crystal; symmetry; system; experiment; method; remark; result
ordered Ga0.75Al0.25Sb; P-43m; external pressure of 4 GPa; -; DFT-PBEsol; without LO-TO splitting; top zone-centre optical mode 340 cm-1
Y4SbS3; I4/mmm; -; -; DFT-r2SCAN; -; "basal-plane resistivity due to electron-phonon scattering at 300 K 38.80 μΩ cm; c-axis electron-phonon resistivity at 300 K 44.62 μΩ cm; electron-phonon coupling strength λ 0.698; mean free path of electrons at 300 K 3.607 nm"
SrMn2NAs; Cmcm; -; -; WC; doubtful: the gap is so narrow that the bands may be crossed or inverted; calculated direct gap E_g,dir 0.254 eV
BeMgZn2Te4; P-42m; -; -; DFT-PBEsol; -; mean atomic volume 27.7 Å³ per atom
BeCd6SeTe6; R3m; -; -; DFT-PBEsol; -; electron effective mass m* 0.08 m0
Ca5B3O9F; Cm; external pressure of 4 GPa; -; DFT-HSE06; -; calculated direct gap E_g,dir 6.280 eV
Ba3WO6; C2/m; -; -; vdW-DF; -; m_h* (harmonic average over directions) 2.048 m0
LiVPtZn; F-43m; -; -; DFT-r2SCAN; doubtful: the gap is so narrow that the bands may be inverted; m_h* (harmonic average over directions) 0.205 m0
Tl2SiSe3; P-1; -2.4% biaxial strain in the (001) plane, other dimensions held; -; DFT-HSE06; -; "average nearest-neighbor distance 2.543 Å; minimum first-shell distance around Si 2.230 Å; first-shell Si bond distance (max.) 2.318 Å"
SrAg2GaZn; Imm2; -; -; BEEF-vdW; -; formation energy from the elements -0.25 eV per atom
KSnS3; P-1; -; -; DFT-PBEsol; -; static dielectric constant κ 11.0
SiC; P-6m2; -; SiC (6H + 15R): density 3.22 g/cm³ (ceramic, hot-pressed, Archimedes water immersion); r2SCAN+rVV10; -; "a-axis length 3.079 Å; unit-cell parameter c 6.827 Å; mass density 2.376 g/cc; average nearest-neighbor distance 1.778 Å; minimum first-shell distance around Si 1.778 Å; first-shell Si bond distance (max.) 1.778 Å"